Compound  Symmetry  System  Theory  Result
LaNiInRuO₆  P1̄, no. 2  -  r²SCAN+U  theoretical density 7.16 g/cc; energy above the lowest-energy combination of other phases 47 meV per atom
VRu₂B  P2₁/c, no. 14  NSP calculation  DFT (r2SCAN)  theoretical density 9.61 g/cc; cohesive energy per atom 6.21 eV atom⁻¹; density of states at the Fermi energy 0.563 per eV per atom
MnFeHfN3  Pm  -  DFT (r2SCAN)  theoretical density 7.82 g/cc; energy above the lowest-energy combination of other phases 51 meV per atom; cohesive energy per atom 5.68 eV atom⁻¹; density of states at the Fermi energy 0.15 per eV per atom
CuGaAs₂Se₂  Cm, no. 8  -  DFT (r2SCAN)  theoretical density 5.13 g/cc; energy above the lowest-energy combination of other phases 128 meV per atom; cohesive energy per atom 3.18 eV atom⁻¹
Sr4Y4Mn2Fe2GaZr3O24  Cc  -  DFT (r2SCAN)  theoretical density 5.64 g/cc; cohesive energy per atom 6.26 eV atom⁻¹
CoZn  P4/mmm, no. 123  -  DFT (r2SCAN)  theoretical density 8.56 g/cc; energy above the lowest-energy combination of other phases 70 meV per atom; cohesive energy per atom 3.07 eV atom⁻¹; density of states at the Fermi energy 0.57 per eV per atom
Cu2VS2  P63/mmc  -  r²SCAN+rVV10  theoretical density 5.77 g/cc; energy above the lowest-energy combination of other phases 294 meV per atom; cohesive energy per atom 4.32 eV atom⁻¹; density of states at the Fermi energy 0.23 per eV per atom
LiMn₂SbN  P4/mmm, no. 123  -  DFT (r2SCAN)  theoretical density 5.98 g/cc; energy above the lowest-energy combination of other phases 36 meV per atom; cohesive energy per atom 3.58 eV atom⁻¹; density of states at the Fermi energy 0.30 per eV per atom